Computed values

amorphous InGaZnO4 (cooled at 3 K/ps), In atom (with a share of the trapped electrons; neighbours O at 2.09, 2.22, 2.32 and 2.33 Å; nearest metal Zn at 2.49 Å; 3.37 Å from the defect) at interstitial H (charge -1; as a hydroxyl; nearest metals Ga at 2.3 Å, Zn at 2.5 Å, Zn at 2.6 Å, In at 3.0 Å and Zn at 3.1 Å); LAK on r2SCAN geometries (remark: such values missed their lab check, which had only other elements; a learned potential made the glass; it may ionize in a larger cell; metals trap two of the electrons, and in HSE06 such forms are almost never as stable as charge +1); ¹¹⁵In C_Q -505 MHz; η (EFG) 0.46